Computed values

CsKCd2Sb2 [P-3m1], (11-20) surface, 9.6 Å film | HISS | ionization potential 4.2 eV
Bi₂Sb₂S₃Se₃, neutral Se vacancy defect (next to 3 Bi and 2 Sb) in a sheet, 30-atom cell | DFT-PBEsol (remark: doubtful: it relaxed to a cell whose proportions differ from the given one's by over 8%) | ionization potential 5.3 eV
SnTiS₃Se, neutral S vacancy defect (site 4 of 6) in a sheet, 36-atom cell | DFT-HSE06 (remark: doubtful) | ionization potential 6.2 eV
BiMgO₃ [R3̄], (112̄0)-oriented surface, 5.6 Å film | r²SCAN+D3(BJ)-ATM | ionization potential 6.6 eV
YHBrI [P-3m1], sheet, 1 layer | r²SCAN+D3(BJ) (remark: doubtful) | ionization potential 6.4 eV
Sn₂Pb₂SeTe₃ [C2/m], (010)-oriented surface, 4.4 Å film | DFT-r2SCAN | ionization potential 4.7 eV
TcSrO₃ [C2/m], (100)-oriented surface, 18.2 Å film | DFT (LDA) | ionization potential 3.5 eV
InScS₃ [Cmc2₁], two-dimensional structure, 1 layer | HSE06+D3 | ionization potential 7.2 eV
VAgRb₂Se₄ [Fddd], (100)-oriented surface, 4.4 Å film | DFT-r2SCAN | ionization potential 4.1 eV
SnTeS₄ [P2/m], two-dimensional structure, 1 layer | HSE12s | ionization potential 6.3 eV
Sn₂BaO₃ [Imma], (001)-oriented surface, 15.4 Å film | DFT-HSE06 | ionization potential 4.7 eV
InSbSeTe₂, two-dimensional structure | PBEsol+D3 (remark: doubtful) | ionization potential 5.3 eV